Simulation summary

1. CoSi thermal ALD with alternating Co(CO)3(NO) and SiH3Cl pulses, Co(CO)3(NO) first, on CoSi(100) with mixed Co–Si termination, doses: 10 Pa for 2 s then 100 Pa for 10 s, with 5 s purges: a mean-field microkinetic model on rev-vdW-DF2 (worse than guessing on published processes) (remark: this model missed its lab check; growth from the precursor alone may be false; the model has no sink for the precursor's carbon, so any that stays limits growth; some by-products' volatility is assumed; saturation is unsure, as dense layers rebuild the surface; no growth of CoSi, with solid SiO2 favoured; that may be false, as this functional puts deposition too far uphill; the precursor alone deposits more if its residues can form a compound; the cycles swing, perhaps falsely, and their mean is taken) net Co growth per cycle (200 °C) 0.15 atoms/nm², net Si growth per cycle (200 °C) 0.29 atoms/nm²
2. thermal ALD of CoSi2 on Si-terminated CoSi2(111) from Co(CH2CHCH2)(CO)3, then Si2Cl6, then H2, doses: 10 Pa for 2 s then 100 Pa for 10 s then 100 Pa for 10 s, with 5 s purges: a mean-field microkinetic model on r2SCAN+rVV10//rev-vdW-DF2 (worse than guessing on published processes) (remark: this model missed its lab check; growth from the precursor alone may be false; the model has no sink for the precursor's carbon, so any that stays limits growth; self-limited growth, off the film's composition, with solid C favoured) net Co growth per cycle (200 °C) 0.63 atoms/nm², net Si growth per cycle (200 °C) 0.0061 atoms/nm²
3. Co growth on Co(0001) by thermal ALD, half-cycle A: Co2(CO)8, half-cycle B: HCHO, doses: 10 Pa for 2 s then 100 Pa for 10 s, with 5 s purges: a mean-field microkinetic model on RPBE//rev-vdW-DF2 (worse than guessing on published processes) (remark: this model missed its lab check; the model has no sink for the precursor's carbon, so any that stays limits growth; saturation is unsure, as dense layers rebuild the surface; unlimited, CVD-like growth from an endless supply of gas, with solid C favoured; not yet steady) net Co growth per cycle (400 °C) 100000 atoms/nm²